{"compound": "Al2ZnSeTe3", "space_group": "P1, no. 1", "method": "PET-MAD-S 1.6+D3(BJ) (machine-learned potential)", "lowest zone-center optical phonon frequency (negative if imaginary) [cm^-1]": 67.13}
{"compound": "Zn4KP2As", "space_group": "P4/mmm, no. 123", "system": "at the lattice parameters of RbZn4P2As", "method": "DFT-PBEsol", "lowest zone-center optical phonon frequency (negative if imaginary) [cm^-1]": -38.95}
{"compound": "ordered Si0.5Ge0.125Sn0.375", "space_group": "P2, no. 3", "method": "BEEF-vdW", "calculated bandgap energy [eV]": 0.00}
{"compound": "SrPbF6", "space_group": "P312", "method": "DFT (r2SCAN)", "lowest zone-center optical phonon frequency (negative if imaginary) [cm^-1]": 48.91, "mean electronic dielectric constant ε∞": 2.131, "orientationally averaged refractive index in the long-wavelength limit": 1.460, "optical birefringence (extraordinary minus ordinary)": 0.030}